[HSE] Au₂Pd₃Pt (space group P4/mmm), point defect Pt_Au×, 24-atom simulation cell: N(E) within ~0.4 eV of EF = 0.812 states/eV per atom